Calculated properties

[r2SCAN+DMFT at 600 K with no U on the anions] LiCa3OsO6 (R-3c), double counting: following, kelvin: 600, wavelength: 200: reflectance at 200 nm by DMFT = 13 %, absorption coefficient at 200 nm by DMFT = 12.9 per μm, photon energy at which an insulator's absorption reaches 5 per μm by DMFT = 0.7 eV, solar absorptance of an insulator's 200 nm film by DMFT = 45 %